Computed values

Calculations on SrLaY3Ge3O13 (No. 173) with DFT-r2SCAN yield a volumetric mass density of 5.37 g/cm³, an energy relative to competing phases of 27 meV/atom and an atomization energy per atom of 6.17 eV atom⁻¹.